Simulation summary

rigid-ion Morse (force field) gives TiSi₃O₈ [P3] (at a pressure of 1.5 GPa) a volume of 17.6 Å³/atom.
AM05 predicts that K₆CSe [R3̄m] has a density of states within about 0.2 eV of the Fermi level of 0.700 states/eV per atom.
RPBE gives Sn₂GeC [I2₁2₁2₁] a computed band gap of 0.00 eV.
PET-OMAD-S+D3(BJ) (machine-learned potential) predicts that silver carbonate [P2₁/m] ((100) biaxial strain, ε = +4.5%) has a lowest optical phonon at the zone centre (negative if imaginary) of 24.49 cm⁻¹.
HSE06 gives MgZnAsF [P-6m2] a computed smallest direct gap of 0.795 eV.
PBE predicts that MoW₃ [Ama2] has a volume of 16.3 Å³/atom.
PET-OMAD-S (machine-learned potential) predicts that α-AuTi3 [Pm-3m] has a formation energy of -0.28 eV/atom.
PBEsol gives Pt₆CoNiSi₈ [Cm] ((001) biaxial strain, ε = +3%) a density of states within about 0.4 eV of the Fermi level of 0.297 states/eV per atom and a mean in-plane stress, positive in tension of 8.656 GPa.
SevenNet-l3i5 (machine-learned potential) gives AgCu₃Ni₂Sn₂ [Pm] ((001) biaxial strain, ε = -1%) a volume of 14.6 Å³/atom.
PBEsol gives Ba₂SnPbO₆ [P4/mmm] a formation energy of -2.06 eV/atom.
PET-OMat-S (machine-learned potential) gives ScGaO₃ [C2/m] (+3.38% shear deformation between [001] and [010]) an energy relative to the unstrained cell of 2.446 meV/atom and a shear stress of 1.894 GPa.
PBEsol gives Ni₃Ag₃Sn₂ [Pm] a formation energy of 0.14 eV/atom.